DFT results

Ca3Au2Mg2Sb4 (P-3m1) by MACE-MPA-0 (machine-learned potential) → lowest optical phonon at the zone centre (negative if imaginary) 20.33 cm⁻¹
HgCdSSe (P3m1, #156) by Stillinger-Weber (force field) → lowest optical phonon at the zone centre (negative if imaginary) 41.80 cm⁻¹
Ga$_2$InPAs$_2$ (Imm2, #44) by r2SCAN meta-GGA → density 5.090 g/cm³, mean distance to the nearest neighbour 2.424 Å, lattice constant a 4.058 Å, lattice constant b 12.14 Å, lattice constant c 5.761 Å, mean distance from the In site to its 4 nearest neighbours 2.589 Å
Ag$_2$CoSnS$_4$ (I-4, #82), -0.5% biaxial strain in the (001) plane by r2SCAN+rVV10 → largest spin moment on one atom 2.347 μB
Ru$_3$Ga (Fm-3m, #225) by DFT (PBEsol) (remark: without LO-TO splitting) → top optical phonon 213 cm⁻¹
In$_4$GaP$_3$As$_2$ (Imm2, #44), +1% biaxial strain in the (001) plane by HSE06 hybrid DFT → theoretical smallest direct gap 1.022 eV, energy relative to the unstrained cell 1.888 meV/atom, mean in-plane stress, positive in tension 1.595 GPa
C$_{14}$H$_{24}$N$_2$NiO$_{15}$P$_4$ (C2/c, #15), at 1.5 GPa by r2SCAN+rVV10 → theoretical band gap 2.91 eV
InGa$_2$Al$_3$P$_6$ (P3m1, #156) by HSE06 hybrid DFT → energy of formation -0.56 eV per atom
zirconium(IV) selenide (ZrSe$_2$), isolated sheet by HSE06 hybrid DFT → theoretical smallest direct gap 1.936 eV
VMoB$_2$ (Amm2, #38) by DFT (PBEsol) → energy of formation -0.75 eV per atom
ZrSnS$_2$Se$_2$, isolated sheet, -0.5% biaxial strain in its plane by r2SCAN meta-GGA → energy relative to the unstrained cell 0.614 meV/atom, mean in-plane stress, positive in tension -0.421 N/m
NiHgC$_6$N$_6$ (Fm-3m, #225) by MACE-MPA-0 (machine-learned potential) → volume 22.1 Å³ per atom
LuAu$_2$ (P6/mmm, #191) by r2SCAN meta-GGA → lowest optical phonon at the zone centre (negative if imaginary) 51.15 cm⁻¹
MnIrZn$_4$ (Immm, #71) by HSE12 (remark: not the ground state) → volume 14.2 Å³ per atom
WAl$_8$ (I4/mmm, #139), +2% biaxial strain in the (001) plane, other dimensions held by MN12-L → density of states within about 0.2 eV of the Fermi level 0.467 states/eV per atom
NaCl-type caesium fluoride by DFT-LDA → mean electron mass 0.56 electron masses
Ruddlesden–Popper Sr3Ti2O7 (I4/mmm), +1.5% biaxial strain in the (100) plane, other dimensions held by HSE06 hybrid DFT → mean distance to the nearest neighbour 2.130 Å, shortest distance from Sr to its first shell of neighbours 2.566 Å, longest distance from Sr to its first shell of neighbours 2.797 Å
MgZnSiO$_4$ (Cm, #8) by HSE06 hybrid DFT → theoretical smallest direct gap 4.462 eV, median energy of the optical transitions 13.24 eV
PbGeAs2O8 (C2/m) by LC-ωPBE → theoretical band gap 10.11 eV
AgCd$_2$GaO$_4$ (Fmm2, #42) by r2SCAN meta-GGA → theoretical band gap 0.00 eV
BaIrIn$_2$ (Cmcm, #63), -0.5% biaxial strain in the (001) plane by r2SCAN meta-GGA → longest distance from In to its first shell of neighbours 3.152 Å
beta-oxygen (R-3m, #166), +2% biaxial strain in the (0001) plane, other dimensions held by HSEsol → theoretical band gap 4.28 eV
titanium (Ti) (R-3m, #166) by r2SCAN+rVV10 → density of states within about 0.2 eV of the Fermi level 1.089 states/eV per atom, mean Fermi velocity 2.940 10⁵ m/s
rock-salt barium sulphide, +2.4% biaxial strain in the (111) plane, other dimensions held by DFT (PBEsol) → lowest optical phonon at the zone centre (negative if imaginary) 128.5 cm⁻¹, mean electronic relative permittivity 4.882, long-wavelength refractive index (mean over directions) 2.209, birefringence (extraordinary less ordinary index) -0.012 [expt.: unstrained BaS (B1, rock salt, Fm-3m): refractive index 2.155 (at 589 nm); unstrained BaS (rock-salt, Fm-3m): electronic permittivity 4.64]